{"compound": "Sc₄Ir₂Si", "system": "(0001) surface slab, thickness ≈ 15 Å, indices referred to the ordered cell, Hf substituted for the outermost Sc", "method": "DFT (r2SCAN)", "density of states within about 0.2 eV of the Fermi level [states/eV per atom]": 0.675}
{"compound": "monoclinic Ba₄AgGe", "space_group": "#15", "method": "hybrid DFT (HSE06)", "density of states within about 0.4 eV of the Fermi level [states/eV per atom]": 0.734}